Simulation summary

Formula	Symmetry	Case	Functional	Remark	Result
initially adsorbate-free p(2×2) asymmetric-dimer Si(100) slab with Cl added at an areal density of 10.2 nm⁻²	-	one impact of a neutral 50 eV Ar atom, perpendicular incidence, impact site 0.1 Å from the centre of the largest hollow among the top atoms, path missing Cl (1.1 Å below the top) by 0.29 Å and Si (3.0 Å below the top) by 0.60 Å, slab temperature 0 K, depth origin at the host's highest atom, increasing downward	r²SCAN molecular dynamics	one trajectory, not a mean	kinetic energy of the target slab 0.8 fs into the simulation 0.00 eV; kinetic energy of the target slab 5 fs into the simulation 0.00 eV; kinetic energy of the target slab 9.2 fs into the simulation 0.01 eV; kinetic energy of the target slab 13.5 fs into the simulation 0.37 eV; kinetic energy of the target slab 18.8 fs into the simulation 10.63 eV; kinetic energy of the target slab 20.1 fs into the simulation 17.58 eV
HfO2	#29	complex of a hydrogen interstitial defect and a strontium-for-hafnium substitution (H_i–Sr_Hf), charge -1, C1 symmetry, local vibrational mode: the 3rd highest of 3, a bend or wag of H across its bond to O	r²SCAN	the structure may be metastable in r2SCAN; may lie within the host's longitudinal optical band	fraction of the mode's kinetic energy localized on the defect's H atom 0.83; modal KE fraction (O neighbour, 0.97 Å from defect H) 0.03